{"compound": "scandium indium nitride (Sc₃InN₄)", "space_group": "P4/mmm, no. 123", "system": "-2% uniaxial strain along [100]", "method": "LDA", "remark": "doubtful: the gap is so narrow that the bands may be crossed or inverted", "theoretical band gap [eV]": 0.11}
{"compound": "sodium oxide", "space_group": "Pn3̄m, no. 224", "method": "WC", "theoretical band gap [eV]": 0.70}
{"compound": "hafnium zirconium selenide (Hf₂ZrSe₆)", "system": "nanosheet", "method": "PBE0@PBE", "theoretical band gap [eV]": 1.90}
{"compound": "Cd2Ta2O7", "space_group": "Fd-3m", "system": "+2% uniaxial strain along [110]", "method": "HSE06@PBE", "theoretical band gap [eV]": 3.58, "experimental value": "unstrained Cd2Ta2O7 (Fd-3m): band gap 3.35 eV"}
{"compound": "Pb2Si3CGe4", "space_group": "R3m", "method": "LDA", "theoretical band gap [eV]": 0.00}
{"compound": "Sn₂As₂O₇", "space_group": "P2₁/c, no. 14", "system": "on the lattice of Sn2P2O7", "method": "PBE", "theoretical band gap [eV]": 2.01}
{"compound": "titanium tin sulfide (TiSnS)", "space_group": "P3m1, no. 156", "method": "r2SCAN", "theoretical band gap [eV]": 0.00}
{"compound": "lutetium aluminum arsenide (Lu₂AlAs₃)", "space_group": "P6̄m2, no. 187", "method": "PBEsol", "theoretical band gap [eV]": 0.00}